First-principles data

formula  system  theory  remark  effective coordination number in cation layer 1, counted from the surface with the higher vacuum level  effective coordination number in cation layer 2, counted from the surface with the higher vacuum level  effective coordination number in cation layer 3, counted from the surface with the higher vacuum level  effective coordination number in cation layer 4, counted from the surface with the higher vacuum level  effective coordination number in cation layer 5, counted from the surface with the higher vacuum level  effective coordination number in cation layer 6, counted from the surface with the higher vacuum level
polar o-phase (Pca21) Hf₀.₅Zr₀.₅O₂ (010) film with 6 layers of metal ions and vacuum on both sides  polar axis c, Hf and Zr in alternate planes, with 3 H2O taken up on each face per 27 Å² cell  r2SCAN+rVV10  not checked against measurements; some molecules are loosely bound and turn easily; sensitive to the arrangement of H  6.8  6.8  6.8  6.8  6.8  6.8